Calculated properties

Formula; System; Method; Remark; Result
α-quartz SiO2(0001), fully dehydroxylated, Si–O–Si bridged; "etch step (*O)2SiF2 + HF(g) + HF(g) → (*O)SiF3 + *OH + HF(g) (HF breaking the Si-O back bond, with a second HF as the proton's relay; once the site has reacted with 2 HF), simulation box with 1.44 nm² in-plane area"; RPBE//r2SCAN+rVV10; not checked against measurements; "energy of co-adsorption of both molecules prior to reaction (exothermic negative) -0.21 eV; ΔE (separated reactants → separated products) -0.10 eV; E(separated products) − E(separated reactants) at the best site found -0.39 eV; reaction energy ΔEr (free reactants to adsorbed products, desorption excluded) -0.19 eV"
β-Si3N4(0001) bearing 6.0 NH2 groups and 6.0 NH groups per nm²; "reaction N-SiH2Cl* + NH3 + NH3 → N-SiH2(NH2)* + NH3·HCl (co-reactant's ligand exchange; following N-H* + SiH2Cl2 → N-SiH2Cl* + HCl; the grafted Si is bonded to one NH of the surface), slab model with a 1.50 nm² lateral cell"; ωB97M-V//r2SCAN+rVV10 with a CCSD(T) cluster correction; not checked against measurements; "binding energy of both co-adsorbed molecules before reaction, negative if bound -0.61 eV; E(adsorbed products) − E(separated reactants), before desorption -0.41 eV"